With r²SCAN, we obtain for YSc2Sn (space group Cmcm) a formation energy from the elements of -0.55 eV atom⁻¹.
Calculations on ScSr11Ba24O36 (space group Pmm2) with r2SCAN0 yield a density ρ of 5.80 g/cm³ and an energy relative to competing phases of 44 meV per atom.
Calculations on a chlorine interstitial defect in zinc cyanamide (space group I-42d) with the study of a defect (r2SCAN, against HSE06's band edges, with one trapped carrier's self-interaction removed) yield a ΔEf of the defect at midgap under optimal growth conditions for its formation of 2.65 eV and an interstitial formation energy at mid-gap (elemental reference) of 0.37 eV.
Calculations on Co8N (space group Fm-3m) with r²SCAN yield a formation energy from the elements of 0.08 eV atom⁻¹.
With HSE06, we obtain for CdMgBr4 (space group I-4) a magnetic moment per atom of 0.00 μB per atom.
Calculations on lutetium scandate (space group P6_3cm) with HSE06 yield a theoretical lowest direct bandgap of 4.71 eV.
With r²SCAN, we obtain for Cu4SmP2 (space group P4_2/mnm) a volume per atom of 14.4 Å^3/atom.
Calculations on NbSe7F48 (space group R-3) with r²SCAN (remark: the magnetic order is undecided) yield a magnetic moment per atom of 0.02 μB per atom.
Calculations on a (100)-oriented AlGaBaTe4 surface (space group P4/nbm) with r²SCAN yield a non-dissociative H2 adsorption energy with the r2SCAN functional of -0.09 eV.
With HSE06, we obtain for Au2InAlO4 (space group P-3m1) a theoretical electronic band gap of 1.09 eV.
Calculations on Ga7Ag8SbSe8S8 (space group P1) with r2SCANh yield a formation energy from the elements of -0.55 eV atom⁻¹.
With r²SCAN, we obtain for monoclinic Cu2SiS3 a donor level depth EC − ED (hydrogenic model) of 44.6 meV, an aB* of a hydrogen-like donor of 16.7 Å and an ε_static (point-charge screening) of 9.7.
With r²SCAN, we obtain for the (102) surface of PrIrAl4Si2 (space group P4/mmm) a surface formation energy of 1.03 J/m².
Calculations on forsterite (magnesium orthosilicate) (space group Pnma) with r²SCAN yield a surface V_O formation energy of 5.91 eV.
Calculations on Sr3Pd4As4 (space group Pmmm) with r²SCAN yield a formation energy from the elements of -1.00 eV atom⁻¹.
With HSE06 with spin-orbit coupling where it matters, averaged at 300 K, over all directions, we obtain for silver copper sulfide (space group Cmcm) an avg. mh* at the HSE06 level of 0.57 m_0.
Calculations on UPb2O5 (space group P2_1/c) with r2SCAN+rVV10 yield a formation energy from the elements of -2.33 eV atom⁻¹.
Calculations on Rh2CdSn (space group Fm-3m) with r²SCAN yield a density ρ of 11.12 g/cm³, an E_coh of 4.19 eV atom⁻¹ and a N(EF) of 0.718 per eV per atom.
Calculations on a potassium interstitial defect in Cd2OSe (space group I-42d) with a hydrogen-like model (on r2SCAN's band mass) (remark: a hydrogen-like estimate) yield a depth of the donor charge transition level from the CBM of 0.01 eV and an ionization energy of the deepest defect level, measured from the nearer band edge of 0.01 eV.
With r2SCAN+rVV10, we obtain for InZnAgTe3 (space group C222_1) a volume per atom of 31.6 Å^3/atom.
Calculations on YWN2 (space group Pnma) with r²SCAN yield a density ρ of 10.43 g/cm³, an energy relative to competing phases of -2 meV per atom, an E_coh of 6.67 eV atom⁻¹ and a N(EF) of 0.06 per eV per atom.
Calculations on Ge2N3H (space group Cmc2_1) with HSE06 yield a magnetic moment per atom of 0.00 μB per atom.
With r²SCAN, we obtain for the (113) surface of Mg3NiGa3 (space group C2/m) (no spin) a surface formation energy of 0.95 J/m².
Calculations on Ga2MgSiN4 (space group I-42m) with HSE06 yield a HSE06 Fermi surface complexity factor for electrons of 1, a HSE06 conduction-band effective mass in the light-mass direction of 0.28 m_0, a me* (HSE06, heaviest direction) of 0.35 m_0, a minimum vertical separation between the two lowest conduction bands near the CBM (HSE06) of 0.40 eV, an assured Fermi surface complexity factor for electrons from HSE06 of 1 and an assured DOS mass md* for electrons from HSE06 of 0.30 m_0.
Calculations on AlFe14V (space group Cmmm) with r²SCAN yield a density ρ of 7.49 g/cm³, an energy relative to competing phases of 16 meV per atom, an E_coh of 4.67 eV atom⁻¹ and a N(EF) of 0.54 per eV per atom.
With r2SCAN+rVV10, we obtain for Ba2In2Bi3 (space group C2/m) a formation energy from the elements of -0.70 eV atom⁻¹.
With r2SCAN+U, at 300 K with vibrations, we obtain for MoMg2O4 (space group Pbca) a vibrationally corrected r²SCAN+U equilibrium volume at 300 K of 11.03 Å^3/atom.
With r²SCAN, we obtain for the (102) surface of LaZnSbO (space group P4/nmm) an ionization energy of 3.46 eV.
With r2SCAN+rVV10, we obtain for a (011)-oriented Ga2PbTe4 surface (space group Cccm) an ionization energy of 5.81 eV.
With r²SCAN, we obtain for YNiAl2 (space group Cmcm) a formation energy from the elements of -0.68 eV atom⁻¹.
With r²SCAN, we obtain for KNaGdNbO5 (space group P4/nmm) a G of 42 GPa and a Young modulus of 108 GPa.
With r²SCAN, we obtain for Ta54B (space group P4/mmm) (spin-restricted) a density ρ of 16.49 g/cm³, an E_coh of 7.93 eV atom⁻¹ and a N(EF) of 1.166 per eV per atom.